Computed values

LDA run on AlGa2NSb2 in Imm2 finished: calculated band gap = 0.00 eV
HSE06 run on TaCr2Mn in F-43m finished: calculated band gap = 0.00 eV
M06 run on KScTe2 in R3m finished: calculated band gap = 2.31 eV
AM05 run on Cu2YMg in P63/mmc finished: calculated band gap = 0.00 eV
r²SCANh+SOC run on RbPSe3 in Immm finished: calculated band gap = 1.85 eV
HSE06 run on Ti4O2PSe in P-6m2, fixed Ti4C2PSe cell finished: calculated band gap = 0.00 eV
PBEsol run on Ga2CdSe2Te2 in C2, fixed MgGa2Se2Te2 cell finished: calculated band gap = 1.04 eV
DD-RSH-CAM run on CsPdO6Br in P312 finished: calculated band gap = 5.01 eV
SCAN+rVV10 run on CuTi3N in P63/mmc finished: calculated band gap = 0.00 eV
r2SCAN run on L21 AlNi2Ta, fixed TaNi2Ga cell finished: calculated band gap = 0.00 eV; vs lab value: unstrained AlNi2Ta (Heusler, Fm-3m): band gap 0 eV (a metal, no gap)
HSE06 run on KBiO2 in C2/c finished: calculated band gap = 2.72 eV
rev-vdW-DF2 run on Pt7Zn in Fm-3m finished: calculated band gap = 0.00 eV